[harmonic transition-state theory on rev-vdW-DF2] CH3CH2OH* → CH2CH2OH* + H* on Ru(0001) with 1.3 2,3-dimethylbutadiene molecules per nm² preadsorbed, 1.59 nm² cell, dmbd: 2,3-dimethylbutadiene (remark: this method missed its lab check on clean surfaces' barriers): log10 of the forward rate constant in s⁻¹ (200 °C) = 6.4, log10 of the forward rate constant in s⁻¹ (300 °C) = 7.4, log10 of the forward rate constant in s⁻¹ (400 °C) = 8.1, log10 of the backward rate constant in s⁻¹ (300 °C, per site at unit coverages) = 6.3